Simulation summary

Calculations on YScTe3 (R3m) with optB86b-vdW yield an E_f of -1.29 eV atom⁻¹.
With r²SCAN, we obtain for TcPoS (F-43m) an E_f of -0.51 eV atom⁻¹.
With r²SCAN, we obtain for MgAuAl (F-43m) an E_f of -0.46 eV atom⁻¹.
With r²SCAN, we obtain for TiSn2O4 (P42/mbc) an E_f of -2.20 eV atom⁻¹.
With r²SCAN, we obtain for Li2MoGa4 (I4/mmm) an E_f of -0.23 eV atom⁻¹.
With r²SCAN, we obtain for Li12CaHg (Fm-3c) an E_f of -0.06 eV atom⁻¹.
With r²SCAN, we obtain for Ti6Si2B (P-62m) an E_f of -0.69 eV atom⁻¹.
Calculations on Li2ZnGa2 (R-3m) with r²SCAN yield an E_f of -0.21 eV atom⁻¹.
Calculations on Cs2PbCl6 (P-3m1) with r2SCAN+rVV10 yield an E_f of -1.67 eV atom⁻¹.
Calculations on LaPS4 (P42/mnm) with r2SCAN+rVV10 yield an E_f of -1.28 eV atom⁻¹.
Calculations on MnIrAl2 (I4/mmm) with r²SCAN yield an E_f of -0.71 eV atom⁻¹.
Calculations on GaSi2As (I-42d) with r²SCAN yield an E_f of 0.00 eV atom⁻¹.
Calculations on Li3PdH3 (P4/mmm) with r²SCAN yield an E_f of -0.46 eV atom⁻¹.
With r²SCAN, we obtain for BiAuO2 (C2/m) an E_f of -0.76 eV atom⁻¹.
Calculations on Cu2TiGa (Fm-3m) with r2SCAN+rVV10 yield an E_f of -0.28 eV atom⁻¹.
Calculations on LaY2Si2 (I4/mmm) with r²SCAN yield an E_f of -0.13 eV atom⁻¹.
With r2SCAN+rVV10, we obtain for Pa5Sb4 (P63/mcm) an E_f of -0.59 eV atom⁻¹.
Calculations on BiNbS2 (R3m) with r²SCAN yield an E_f of -0.92 eV atom⁻¹.
With r2SCAN+rVV10, we obtain for Lu2CBi (P63/mmc) an E_f of -0.78 eV atom⁻¹.
With r²SCAN, we obtain for SrPt3Be2 (P6/mmm) an E_f of -0.89 eV atom⁻¹.
Calculations on BaPaO2N (P4/mbm) with r²SCAN yield an E_f of -2.98 eV atom⁻¹.
With rev-vdW-DF2, we obtain for HfTe (P-6m2) an E_f of -0.68 eV atom⁻¹.
Calculations on CaMgC (P4/nmm) with r2SCAN+rVV10 yield an E_f of 0.17 eV atom⁻¹.
With r²SCAN, we obtain for Th2SnPo (R3m) an E_f of -0.77 eV atom⁻¹.
With GGA-PBE, we obtain for MgAg5 (P-3m1) an E_f of -0.04 eV atom⁻¹.
With r2SCAN+rVV10, we obtain for β-Pb3(PO4)2 (R-3m) an E_f of -2.10 eV atom⁻¹. As measured, Pb3(PO4)2 (C2/c) has a formation enthalpy of -620.3 kcal/mol, or -2.069 eV/atom (single crystal, 298 K).
Calculations on HgAl2Te4 (I-4) with r2SCAN+rVV10 yield an E_f of -0.46 eV atom⁻¹.
Calculations on Pt5PbGe (P4/nmm) with r²SCAN yield an E_f of -0.20 eV atom⁻¹.
Calculations on Bi3ScO6 (R-3) with r²SCAN yield an E_f of -1.87 eV atom⁻¹.
Calculations on ScRu3Si2 (P6/mmm) with r²SCAN yield an E_f of -0.57 eV atom⁻¹.
With r²SCAN, we obtain for InGe3Si6 (I-4m2) (no spin) an E_f of 0.05 eV atom⁻¹.
With GGA-PBEsol, we obtain for AgCdAl8 (R3m) an E_f of 0.00 eV atom⁻¹.